Computed values

aminated monoclinic HfO2(001) (bridging NH2: 3.8 nm⁻², bridging OH: 3.8 nm⁻²), F atom (bonded to Si; one of 2 alike) of intact adsorbed SiF4, adsorbed at an areal density of 0.95/nm² / PBEsol ΔSCF on r²SCAN+rVV10 geometries (remark: its lab check passed, but had no case like this; the surface is metastable, as it has a lower form) / core-level F 1s binding energy (from the vacuum level of the adsorbate-free surface, calibrated to one measured line): 689.89 eV
GaN (gallium(III) nitride), complex of a Mn dopant on a Ga site and a missing Ga atom, charge -2, spin 3/2, about Cs symmetry, nucleus: Ga with 4 N at 1.94 to 1.96 Å, 3.18 Å from the atom with the most spin / HSE06 hybrid DFT (remark: may be spin-contaminated) / quadrupole coupling eQVzz/h of ⁶⁹Ga: 4.80 MHz / field-gradient asymmetry η: 0.09 / net spin on the atom (in its Voronoi cell): 0.004 electrons / net s spin on the atom (in its PAW sphere): 0.002 electrons / net p spin on the atom (in its PAW sphere): 0.001 electrons
P substituting for Al at the coincidence interface of Al3Sc(111) with Si-terminated 3C-SiC(111), 1 solute per 1.16 nm², 4:13 surface unit cell match, twist angle 13.9°, SiC strain 4.1% and 4.1% / RPBE (remark: not checked against measurements; an idealized interface, with no sites tried inside the SiC) / segregation energy from a substitutional site in bulk Al3Sc (negative if bound) (most stable site): -0.96 eV
amorphous SiO2 surface carrying 4.1 × 10¹⁴ OH/cm², band of the O-H stretch of hydrogen-bonded OH bonded to Si (the higher in wavenumber of 2 such; one mode per cell) at the reacting site before the step O-H* + O-Hf(OH)3* → (O)2Hf(OH)2* + H2O (earlier: HfCl4 binds at O-H and loses Cl as HCl, then H2O replaces the grafted group's Cl with OH, releasing HCl (three times)), lateral cell size 1.5 nm² / rev-vdW-DF2 (remark: such values missed their lab check in r2SCAN+rVV10; one small patch, and a learned potential made the glass) / harmonic wavenumber: 3384 cm-1
reaction TiCpCl3* + SiH3* → TiCpCl2* + SiH3Cl* on Si/Ti-terminated Ti5Si3(0001) / rev-vdW-DF2 (remark: this method puts whole depositions too far uphill; the program warned about an electronic state; an adsorbate's ring lies on the surface, and has nearly left its metal) / reaction energy (each species adsorbed separately): -1.11 eV
reaction of H3O⁺(aq) with the SiBN model cluster SiF3-NHBH2 that hydrolyzes the Si–N bond, explicit solvation by 3 further H2O, 1 mol dm⁻³ etchant, by an associative mechanism / ωB97M-V/C-PCM//B3LYP-D4 (remark: this method missed its lab check; probably too high, as the hydronium must stay beside the bond; ωB97M-V's Si-N barriers are far below those from measured etch rates) / Gibbs energy barrier at 25 °C (largest rise from the reactants or any minimum reached first): 113.0 kJ/mol / log10 of the Eyring rate per bond in s⁻¹ (25 °C, 1 mol/L of etchant): -7.0
a perfect crystal of C11b WSi2, pulled normal to (112) at 0 K with the lateral lattice held and no shear, in its smallest cell, which allows no slip / r2SCAN meta-GGA (remark: not checked against measurements) / ideal tensile strength (the highest normal stress): 37.0 GPa
CdTe (cadmium telluride), interstitial Si / HSE06 hybrid DFT (remark: a charge may not be stable; a lower state may be missing; the guest may have taken a host atom's site; this method missed its lab check) / highest stable charge: 4 e
reaction Ru(CH3)Cp(CO)2* → Ru(CH2)Cp(CO)2* + H* on Ru(0001) precovered with 7.5 NH per nm², simulation cell of 1.59 nm² in the surface plane / harmonic transition-state theory on r²SCAN+rVV10//rev-vdW-DF2 (remark: the same calculation in rev-vdW-DF2 missed its lab check on clean surfaces' barriers; the layer has a lower arrangement that the search missed; may be too fast, as any rise to the separated fragments isn't counted) / log10 of the forward rate constant in s⁻¹ (200 °C): 2.9 / log10 of the forward rate constant in s⁻¹ (300 °C): 4.6 / log10 of the forward rate constant in s⁻¹ (400 °C): 5.8 / log10 of the reaction probability per collision from the gas (300 °C, if the layer doesn't block it): 0.0
alpha-Al2O3 in R-3c, F on O's site next to La on Al's site, charge 0, spin 1/2, about C1 symmetry / PBEsol on HSE06 geometries (remark: this charge is never the stable one) / net spin on all the Al atoms: 0.40 electrons / net spin on all the F atoms: 0.12 electrons / net spin on all the La atoms: 0.20 electrons / net spin on all the O atoms: 0.28 electrons
conversion of surface-bound HCOOH to surface-bound COOH and one H adatom on Rh(211) with acac preadsorbed at an areal density of 1.7 nm⁻², 1.78 nm² cell, acac: acetylacetonate / harmonic transition-state theory on rev-vdW-DF2 (remark: this method missed its lab check on clean surfaces' barriers; no saddle, as the path falls straight to the products) / log10 of the forward rate constant in s⁻¹ (200 °C): 11.3 / log10 of the forward rate constant in s⁻¹ (300 °C): 11.5 / log10 of the forward rate constant in s⁻¹ (400 °C): 11.6 / log10 of the backward rate constant in s⁻¹ (300 °C, per site at unit coverages): 3.2
amorphous In-Ga-O with In:Ga = 1:2, O atom (bonded to 2 In and 2 Ga at 1.85 to 2.40 Å), sample 8, generated by quenching, no defect introduced / HSE06 on r²SCAN geometries (remark: such values missed their lab check; a learned potential made the glass; the sign means little, as η is near 1) / quadrupole coupling C_Q of ¹⁷O: -4.24 MHz
Si (silicon), complex of a substitutional Sb dopant and a substitutional Se dopant, ground-state structure at each charge state q / r2SCAN meta-GGA / transition level above valence band (+1/0): 0.67 eV / pressure coefficient of the transition level's height above the valence band (+1/0): -7 meV/GPa / pressure coefficient of the transition level's depth below the conduction band (+1/0): -11 meV/GPa
elementary step SiFCH3(ad) → CH3(ad) + SiF(ad) on HfSi(210) terminated by Si atoms (axis order b < c < a) / harmonic transition-state theory on optB88-vdW//rev-vdW-DF2 (remark: the same calculation in rev-vdW-DF2 missed its lab check on barriers) / log10 of the forward rate constant in s⁻¹ (200 °C): -0.9 / log10 of the forward rate constant in s⁻¹ (300 °C): 1.6 / log10 of the forward rate constant in s⁻¹ (400 °C): 3.3 / log10 of the backward rate constant in s⁻¹ (300 °C, per site at unit coverages): 10.0
the aqueous cleavage of the Ge-O bond of Ge(OH)3-OGe(OH)3 (a cluster model of GeO2) by acid hydrolysis with H3O⁺, 1 further explicit water, etchant at 1 mol/L, associative path / r²SCAN-D4/SMD//B3LYP-D4 (remark: this method missed its lab check; with so few waters the barrier may be far off) / Gibbs energy barrier at 25 °C (largest rise from the reactants or any minimum reached first): 49.7 kJ/mol / log10 of the Eyring rate per bond in s⁻¹ (25 °C, 1 mol/L of etchant): 4.1
the reaction CH3CH2OH* → CH3CHOH* + H* on Mo(110) precovered with 2.9 (CH3)3CN per nm², 1.75 nm² cell / optB88-vdW//rev-vdW-DF2 (remark: not checked against measurements) / reaction energy (each species adsorbed separately): -0.36 eV
amorphous In-Zn oxide (In:Zn = 1:5), O atom (bonded to 1 In and 3 Zn; 3.00 Å from the defect) at an O vacancy holding one H (charge -1; as H on metal; the missing O was bonded to 1 In and 3 Zn; nearest metals Zn at 1.9 Å, Zn at 2.0 Å, Zn at 2.1 Å, In at 2.6 Å and Zn at 3.1 Å) / r2SCAN meta-GGA (remark: such values missed their lab check; a learned potential made the glass; metals trap two of the electrons, and in HSE06 such forms are almost never as stable as charge +1) / quadrupole coupling C_Q of ¹⁷O: 2.44 MHz / field-gradient asymmetry η: 0.33
Si40O40N18C10H14 model of amorphous SiOCN with 11 at.% hydrogen, reaction Si-C + HBr → Si-Br + H-C of one molecule with one Si-C bond, single Si–C bond (2.03 Å) selected for a low-lying transition state, with the Si under attack coordinated by 1 O + 1 N + 2 C and the leaving C coordinated by 4 Si, angles to the bond 99°, 115° and 116° / transition-state theory on r²SCAN+rVV10 (remark: not checked against measurements; the glass is a bond-switching model; may be several orders of magnitude too high; the highest of 2 saddles; no tunnelling or back reaction) / log10 of the rate constant in s⁻¹ (once the molecule is beside the bond, 25 °C): -8.4 / log10 of the rate per bond in s⁻¹ (in equilibrium with the gas at 1 bar, 25 °C): -8.4
bare Ge(100) in the p(2×2) buckled-dimer reconstruction, N atom (in C6H18N3Ti; bonded to 2 C and Ti, and to Ge of the surface) of the adsorbed product of the step Ti(NMe2)4 → Ti(NMe2)3* + NMe2*, adsorbed at an areal density of 0.78/nm² / r²SCAN ΔSCF on r²SCAN+rVV10 geometries (remark: not checked against measurements; the product may have lower forms) / core-level N 1s binding-energy shift (relative to N bonded to 2 C and Ti in gaseous Ti(NMe2)4): 1.05 eV / initial-state part of the N 1s shift (relative to N bonded to 2 C and Ti in gaseous Ti(NMe2)4): 2.88 eV / final-state (screening) part of the N 1s shift (relative to N bonded to 2 C and Ti in gaseous Ti(NMe2)4): -1.83 eV
B6Nb5 in Cmmm, no. 65, (001) top surface, current along [100], single crystal, fully diffuse surfaces, setting with a < b / r²SCAN + a Boltzmann size-effect model (remark: not checked against measurements; its bulk resistivity comes from a calculation that missed its lab check) / square-wire resistivity at 295 K (5 nm wide): 31.8 μΩ cm / square-wire resistivity at 295 K (10 nm wide): 21.2 μΩ cm / square-wire resistivity at 295 K (20 nm wide): 15.8 μΩ cm
rutile GeO2 in P42/mnm, N on O's site next to interstitial H, charge +1, Cs symmetry, local vibrational mode: the highest of 3, mainly a stretch of O-H / r2SCAN meta-GGA / share of the mode's kinetic energy (on the defect's H): 0.94 / share of the mode's kinetic energy (on an O 0.99 Å from the defect's H): 0.06 / angle of the motion from the c axis (for the defect's H): 90 degrees
near-interface O vacancy in Al2SiO5/GaN(0001), 1.1 Å inside the a-Al2SiO5 layer, measured from interface 2 with the N-face (000-1) of GaN / r2SCAN meta-GGA (remark: one site in one model; one charge is only metastable; a lower structure may be missing; the same calculation in HSE06 missed its lab check) / transition level above valence band of GaN (+2/+1): 2.43 eV
pristine InP(110), surface In atom (bonded to 3 P, and to Ru of the adsorbate; 0.2 Å below the adsorbate-free surface's top heavy atom) beside reacted RuO4 (split into O3Ru (on In and P) and O (on In and P)), adsorbed at an areal density of 0.68/nm² / PBEsol ΔSCF on r²SCAN+rVV10 geometries (remark: its lab check passed, but had no case like this; other products may be lower) / core-level In 3d5/2 binding-energy shift (relative to the substrate's own line): -0.44 eV
amorphous InGaZnO4 surface carrying 6.9 × 10¹⁴ OH/cm², band of the bend of OH bonded to Al and In (the higher in wavenumber of 2 such; one mode per cell) at the reacting site before the step O-H* + O-AlCl2* → (O)2AlCl* + HCl (earlier: AlCl3 monomer binds at O-H and loses Cl as HCl), lateral cell size 1.2 nm² / rev-vdW-DF2 (remark: such values missed their lab check in r2SCAN+rVV10; one small patch, and a learned potential made the glass; other bonds also changed, which the equation doesn't show) / harmonic wavenumber: 1169 cm-1